Crystal  Space group  Case  Method  Remark  Common logarithm of the vacancy content per matrix atom that puts half of the O in O–vacancy complexes at 100 °C  Common logarithm of the vacancy content per matrix atom that puts half of the O in O–vacancy complexes at 400 °C  Common logarithm of the vacancy content per matrix atom that puts half of the O in O–vacancy complexes at 800 °C
Ti2CN  I41/amd, tetragonal  O at a vacancy trap on the C sublattice  r²SCAN  not checked against measurements; the lowest interstitial has a host atom off its site, which may take a high barrier to reach; in the undisturbed crystal it would dissolve less, bind to vacancies much more strongly and perhaps move faster; the lone vacancy reconstructs, with one N atom moved from its own site to a site of C  -76.1  -42.1  -26.3